Calculations on YSc2GaN4 (Cmmm) (-2.4% biaxial strain in the (001) plane, other dimensions held) with PBEsol (remark: without LO-TO splitting) yield a highest Γ-point phonon frequency of 647 cm^-1.

Calculations on In3AsS3 (Cm) (+3% uniaxial strain along [001]) with RS-DDH yield a computed energy band gap of 1.1 eV.

With r²SCAN, we obtain for FrCoF6 (R-3) (on the lattice of FrRhF6) a net spin moment of 0.2 Bohr magnetons per atom.

Calculations on GaAlSb2 (P-4m2) with B3PW91 yield a computed smallest valence-to-conduction band gap at the same k-point of 1.467 eV.

Calculations on Al4SrY (#119) with PBEsol yield a N(E) within ~0.2 eV of E_F of 0.648 states/eV per atom, a Hill-averaged shear modulus G_H of 32.17 GPa, a Hill-averaged Young's modulus of 81.50 GPa, a c11 of 77.65 GPa, a c12 of 49.86 GPa and a c13 of 35.83 GPa.

Calculations on Bi2Mn2Sr (#164) with SCAN (remark: not the ground state) yield a net spin moment of 2.0 Bohr magnetons per atom.

Calculations on ZrTa5Pt2 (P-4m2) with SG4 yield an atomic volume of 17 Å³/atom.

With r²SCAN, we obtain for Ru2Ge (Immm) a crystal density of 10.58 g/cc, a mean nearest-neighbour (NN) spacing of 2.529 Å, a unit-cell parameter a of 2.877 Å, a length of lattice vector b of 4.414 Å, a c-axis lattice parameter of 6.789 Å and an average nearest-neighbor distance at the 6-coordinate Ge site of 2.542 Å.

With PBEsol, we obtain for At3Cd (#5) a K_0 of 7 GPa.

Calculations on As2Bi2HgIn (#6) with PBEsol yield a Debye temperature from elastic constants of 137.7 K.

With HISS+SOC, we obtain for Mg2Cd3HgSe6 (P3m1) a computed smallest valence-to-conduction band gap at the same k-point of 1.518 eV.

Calculations on Mo3Si4V (#47) with HSE06 yield an E_form of -0.1 eV per atom.

Calculations on F2Pb (#136) with r²SCAN yield a crystal density of 6.647 g/cc, a mean nearest-neighbour (NN) spacing of 2.439 Å, a unit-cell parameter a of 5.573 Å, a c-axis lattice parameter of 3.945 Å and a shortest distance between lead and a neighbouring atom of 2.439 Å. In the lab, F2Pb (phase not stated) shows a density of 8.24 g/cm³ (293 K, one of two values).

With r²SCAN, we obtain for C3HfNbTi (#107) a ρ_ph(300 K) in the ab plane of 23.11 μΩ-cm, a c-axis electron-phonon resistivity at 300 K of 17.67 μΩ-cm, an electron-phonon mass enhancement parameter λ of 0.503 and an electron mean free path at 300 K of 6.733 nm.

With PBEsol, we obtain for Ti2TaBi (P4/mmm) a c13 of 81.81 GPa, a c33 of 228.1 GPa, a c44 of 74.11 GPa, a ν_VRH of 0.280, an aggregate compressional wave velocity V_P of 4.513 km/s and a polycrystalline shear wave velocity of 2.496 km/s.

Calculations on Bi2CsLi4Rb (#25) with HSE06 yield a computed energy band gap of 0.8 eV.